Simulation summary

According to binary-encounter-Bethe (BEB) theory on G0W0 levels//ωB97X-D3(BJ), gaseous Ti(NH2)2(NMe2) (name: diamido(dimethylamido)titanium) (remark: not checked against measurements) has a Maxwellian EII rate coefficient at kT_e = 2 eV of 1e-15 m³/s, a Maxwellian EII rate coefficient at kT_e = 3 eV of 6.1e-15 m³/s, a Maxwellian EII rate coefficient at kT_e = 5 eV of 3.2e-14 m³/s and a Maxwellian EII rate coefficient at kT_e = 10 eV of 1.4e-13 m³/s.